Simulation summary

Task: estimate the r2SCAN+rVV10 result for polar orthorhombic (Pca21) ZrO2 with Ge on 6.25% of the cation sites (stress-free, one quasi-random Zr30Ge2O64 cell, uniform polarization reversal with oxygen crossing the cation planes, through Pbcm).
Answer: mean displacement of the anion sublattice relative to the cation sublattice 0.799 Å and average effective charge carried by an anion during switching -2.03 e

Task: estimate the r2SCAN+rVV10 result for polar orthorhombic (Pca21) ZrO2 with Mg on 3.12% of the cation sites and compensating vacancies on 1.56% of the O sites ((001) film at -2% biaxial strain, one quasi-random Zr31MgO63 cell, uniform polarization reversal with the polar and spacer layers swapping roles).
Answer: mean displacement of the anion sublattice relative to the cation sublattice 0.573 Å and average effective charge carried by an anion during switching -2.05 e

Task: estimate the r2SCAN+rVV10 result for polar orthorhombic (Pca21) ZrO2 with Te on 3.12% of the cation sites (stress-free, one quasi-random Zr31TeO64 cell, uniform polarization reversal with the polar and spacer layers swapping roles).
Answer: mean displacement of the anion sublattice relative to the cation sublattice 0.569 Å and average effective charge carried by an anion during switching -1.93 e

Q: What does r2SCAN+rVV10 give for polar Pca2₁ ZrO2 containing Gd on 6.25% of cation sites together with compensating O-site vacancies on 1.56% of O sites (biaxially strained (+2%) (111) film, single Zr30Gd2O63 SQS, coherent polarization reversal by exchange of the polar and nonpolar spacer layers)?
A: The mean displacement of the anion sublattice relative to the cation sublattice is 0.464 Å and the average effective charge carried by an anion during switching is -1.99 e.

Q: What does r2SCAN+rVV10 give for wurtzite Zn0.67Mg0.33O with uncompensated vacancies on 6.25% of the O sites (stress-free, one quasi-random Zn32Mg16O45 cell, uniform polarization reversal through the layered hexagonal structure)?
A: The mean displacement of the anion sublattice relative to the cation sublattice is 1.183 Å and the average effective charge carried by an anion during switching is -2.14 e.

Q: What does r2SCAN+rVV10 give for Pca2₁ Hf0.5Zr0.5O2 with 6.25% Ta on cation sites and 3.12% N on anion sites (zero external stress, single Hf15Zr15Ta2O62N2 SQS cell, concerted ferroelectric switching via tetragonal geometry)?
A: The mean displacement of the anion sublattice relative to the cation sublattice is 0.568 Å and the average effective charge carried by an anion during switching is -1.96 e.

Q: What does r2SCAN+rVV10 give for polar Pca2₁ HfO2 containing Sm on 6.25% of cation sites together with compensating O-site vacancies on 1.56% of O sites (zero external stress, single Hf30Sm2O63 SQS cell, concerted ferroelectric switching via tetragonal geometry) (remark: the tetragonal structure is distorted)?
A: The mean displacement of the anion sublattice relative to the cation sublattice is 0.535 Å and the average effective charge carried by an anion during switching is -1.94 e.

Task: estimate the r2SCAN+rVV10 result for polar Pca2₁ Hf0.5Zr0.5O2 containing Ca on 3.12% of cation sites together with compensating O-site vacancies on 1.56% of O sites (0% biaxially strained (001) film, disorder represented by a single Zr16Hf15CaO63 SQS, concerted polarization flip along the tetragonal pathway).
Answer: mean displacement of the anion sublattice relative to the cation sublattice 0.531 Å and average effective charge carried by an anion during switching -1.97 e

Task: estimate the r2SCAN+rVV10 result for orthorhombic Pca2_1 Hf0.5Zr0.5O2:Y (6.25% of cation sites) with compensating vacancies on 1.56% and additional uncompensated vacancies on 3.12% of the O sites (σ = 0, Hf15Zr15Y2O61 SQS (one configuration), homogeneous P reversal through Pbcm, O anions traversing the metal planes).
Answer: mean displacement of the anion sublattice relative to the cation sublattice 0.725 Å and average effective charge carried by an anion during switching -2.02 e

Q: What does r2SCAN+rVV10 give for polar orthorhombic (Pca21) ZrO2 with Co on 3.12% of the cation sites and compensating vacancies on 1.56% of the O sites (stress-free, one quasi-random Zr31CoO63 cell, uniform polarization reversal with oxygen crossing the cation planes, through Pbcm)?
A: The mean displacement of the anion sublattice relative to the cation sublattice is 0.705 Å and the average effective charge carried by an anion during switching is -2.00 e.

Q: What does r2SCAN+rVV10 give for polar Pca2₁ ZrO2 containing Zn on 9.38% of cation sites together with compensating O-site vacancies on 4.69% of O sites (σ = 0, Zr29Zn3O61 SQS (one configuration), homogeneous P reversal through Pbcm, O anions traversing the metal planes)?
A: The mean displacement of the anion sublattice relative to the cation sublattice is 0.769 Å and the average effective charge carried by an anion during switching is -1.99 e.

Task: estimate the r2SCAN+rVV10 result for Hf0.5Zr0.5O2:Ge (Pca2₁, Ge on 6.25% of cation sites) (-1% biaxially strained (111) film, disorder represented by a single Hf15Zr15Ge2O64 SQS, concerted polarization flip along the tetragonal pathway) (remark: the tetragonal structure is distorted).
Answer: mean displacement of the anion sublattice relative to the cation sublattice 0.499 Å and average effective charge carried by an anion during switching -1.94 e

Q: What does r2SCAN+rVV10 give for wurtzite AlN with Zn on 8.33% of the cation sites and Si on 8.33% of the cation sites ((0001) film at +2% biaxial strain, one quasi-random Al40Zn4Si4N48 cell, uniform polarization reversal through the layered hexagonal structure)?
A: The mean displacement of the anion sublattice relative to the cation sublattice is 1.122 Å and the average effective charge carried by an anion during switching is -3.03 e.

Task: estimate the r2SCAN+rVV10 result for polar Pca2₁ ZrO2 containing Ca on 3.12% of cation sites together with compensating O-site vacancies on 1.56% of O sites (0% biaxially strained (111) film, disorder represented by a single Zr31CaO63 SQS, concerted polarization flip along the tetragonal pathway).
Answer: mean displacement of the anion sublattice relative to the cation sublattice 0.531 Å and average effective charge carried by an anion during switching -1.98 e

Task: estimate the r2SCAN+rVV10 result for polar orthorhombic (Pca21) Hf0.5Zr0.5O2 ((001) film at +1% biaxial strain, one quasi-random Hf16Zr16O64 cell, uniform polarization reversal with oxygen crossing the cation planes, through Pbcm).
Answer: mean displacement of the anion sublattice relative to the cation sublattice 0.703 Å and average effective charge carried by an anion during switching -2.06 e

Q: What does r2SCAN+rVV10 give for polar orthorhombic (Pca21) HfO2 with Y on 6.25% of the cation sites and compensating vacancies on 1.56% of the O sites, with the dopants filling adjacent cation planes in turn, normal to the polar phase's b axis (stress-free, Hf30Y2O63 cell, uniform polarization reversal with oxygen crossing the cation planes, through Pbcm)?
A: The mean displacement of the anion sublattice relative to the cation sublattice is 0.697 Å and the average effective charge carried by an anion during switching is -2.04 e.

Q: What does r2SCAN+rVV10 give for the noncentrosymmetric orthorhombic Pca2₁ polymorph of ZrO2 ((001) film, ε_biax = +2%, homogeneous ferroelectric switching, layer-swapping path (polar to spacer, spacer to polar))?
A: The mean displacement of the anion sublattice relative to the cation sublattice is 0.526 Å and the average effective charge carried by an anion during switching is -1.88 e.

Task: estimate the r2SCAN+rVV10 result for La- and W-codoped o-HfO2 (Pca2₁), La at 6.25% and W at 3.12% of the cation sublattice (zero external stress, single Hf29La2WO64 SQS cell, concerted ferroelectric switching via tetragonal geometry).
Answer: mean displacement of the anion sublattice relative to the cation sublattice 0.560 Å and average effective charge carried by an anion during switching -1.95 e

Q: What does r2SCAN+rVV10 give for Hf0.5Zr0.5O2 in the polar orthorhombic Pca2_1 structure with Al replacing 6.25% and Ce replacing 3.12% of the cations, charge-balanced by vacancies on 1.56% of the O sites (σ = 0, Zr15Hf14Al2CeO63 SQS (one configuration), homogeneous P reversal through Pbcm, O anions traversing the metal planes)?
A: The mean displacement of the anion sublattice relative to the cation sublattice is 0.769 Å and the average effective charge carried by an anion during switching is -2.04 e.

Task: estimate the r2SCAN+rVV10 result for polar orthorhombic (Pca21) HfO2 with Al on 3.12% of the cation sites and Ta on 3.12% of the cation sites (stress-free, one quasi-random Hf30AlTaO64 cell, uniform polarization reversal through the tetragonal structure) (remark: the tetragonal structure is distorted).
Answer: mean displacement of the anion sublattice relative to the cation sublattice 0.547 Å and average effective charge carried by an anion during switching -1.95 e

Q: What does r2SCAN+rVV10 give for Gd- and Nb-codoped o-HfO2 (Pca2₁), Gd at 3.12% and Nb at 3.12% of the cation sublattice (zero external stress, single Hf30GdNbO64 SQS cell, concerted ferroelectric switching via tetragonal geometry)?
A: The mean displacement of the anion sublattice relative to the cation sublattice is 0.574 Å and the average effective charge carried by an anion during switching is -1.95 e.

Q: What does r2SCAN+rVV10 give for Hf0.5Zr0.5O2 in the polar orthorhombic Pca2_1 structure with Ga replacing 3.12% and Sc replacing 3.12% of the cations, charge-balanced by vacancies on 1.56% of the O sites (zero external stress, single Hf15Zr15GaScO63 SQS cell, concerted ferroelectric switching via tetragonal geometry)?
A: The mean displacement of the anion sublattice relative to the cation sublattice is 0.519 Å and the average effective charge carried by an anion during switching is -1.96 e.

Q: What does r2SCAN+rVV10 give for polar orthorhombic (Pca21) Hf0.5Zr0.5O2 with Sb on 18.8% of the cation sites and compensating vacancies on 4.69% of the O sites (stress-free, one quasi-random Hf13Zr13Sb6O61 cell, uniform polarization reversal with oxygen crossing the cation planes, through Pbcm)?
A: The mean displacement of the anion sublattice relative to the cation sublattice is 0.768 Å and the average effective charge carried by an anion during switching is -2.17 e.

Q: What does r2SCAN+rVV10 give for wurtzite AlN alloyed with Ca and Si at 4.17% and 4.17% of the cation sites, respectively (zero stress, single Al44Ca2Si2N48 SQS, homogeneous polarization switching via the nonpolar h-BN-like phase)?
A: The mean displacement of the anion sublattice relative to the cation sublattice is 1.183 Å and the average effective charge carried by an anion during switching is -2.98 e.